{"compound": "Mg3Ca3Ge2O2", "space_group": "Fmm2, no. 42", "method": "MACE-MPA-0 (machine-learned potential)", "atomic volume [Å³ per atom]": 18.8}
{"compound": "RhMo3Ti4", "space_group": "Pmmm, no. 47", "method": "MACE-MPA-0 (machine-learned potential)", "atomic volume [Å³ per atom]": 15.6}
{"compound": "Al3NP2", "space_group": "Imm2, no. 44", "system": "at 15 GPa", "method": "HSE06", "atomic volume [Å³ per atom]": 14.8}
{"compound": "Hf2Si", "space_group": "I4/mcm", "method": "r2SCAN", "atomic volume [Å³ per atom]": 18.5}
{"compound": "Pb4SSe2Te", "space_group": "Pmm2", "method": "HSE06", "atomic volume [Å³ per atom]": 30.4}
{"compound": "ZnCu2O4", "space_group": "I41/amd, no. 141", "method": "r²SCAN+D4", "atomic volume [Å³ per atom]": 10.8}
{"compound": "Al2AgRu3Ti2", "space_group": "I-4m2, no. 119", "method": "PBEsol", "atomic volume [Å³ per atom]": 14.1}
{"compound": "Nb7Mo", "space_group": "I4/mmm", "method": "GFN1-xTB (tight binding)", "atomic volume [Å³ per atom]": 18.6}